DFT results

Formula & Space group & System & Method & Remark & Result & experiment \\
\hline
B8 aluminium arsenide & - & at 4 GPa & DFT-PBEsol & - & lattice constant a 3.685 Å; lattice parameter c 5.899 Å; mass density 4.878 g cm⁻³; average distance from each atom to its closest neighbor 2.589 Å; average nearest-neighbor distance at the 6-coordinate Al site 2.589 Å & AlAs (zincblende, F-43m) at ambient pressure: density 3.76 g/cm³ \\
tetragonal Ba$_{2}$TiTaO$_{6}$ & P4/mmm & - & DFT-PBEsol & - & lattice constant a 4.033 Å; lattice parameter c 8.074 Å; mass density 7.581 g cm⁻³; average distance from each atom to its closest neighbor 2.165 Å; min. Ta–1NN distance 2.002 Å; largest Ta–ligand distance in the first coordination shell 2.016 Å & - \\
HfTiB2 & P21/m & +1% biaxial strain in the (001) plane & DFT-PBE & - & lattice constant a 4.812 Å; b-axis length 3.179 Å; lattice parameter c 6.339 Å; mass density 8.496 g cm⁻³; average distance from each atom to its closest neighbor 2.151 Å; min. B–1NN distance 1.863 Å & - \\
rutile stannic oxide & P4$_{2}$/mnm & uniaxially strained by -1% along [001] & DFT-PBEsol & - & average lateral strain 0.368 % & - \\
PbGeBi2 & R3m & - & PET-MAD-S 1.6 (machine-learned potential) & doubtful: it relaxed to a cell whose proportions differ from the given one's by over 8% & cell volume per atom 32 Å3/atom & - \\
B1 silver monofluoride & - & -1% (110) biaxial strain & MACE-MPA-0 (machine-learned potential) & - & E(ε) − E(0) -0.002 meV atom⁻¹; average in-plane stress (σ$_{xx}$ + σ$_{yy}$)/2 (tensile > 0) 0.003 GPa & - \\
Sn$_{3}$S$_{4}$Se$_{2}$ & - & free-standing 2D crystal, uniaxially strained in-plane by +1.5%, normal to a shortest lattice vector & DFT-PBEsol & - & electron affinity (EA) 5.3 eV & - \\
trigonal Al$_{2}$Cu & P$\bar{3}$m1 & uniaxially strained by +1.5% along [1$\bar{1}$00] & revPBE & without LO-TO splitting & highest optical phonon frequency at Γ 341 cm⁻¹ & - \\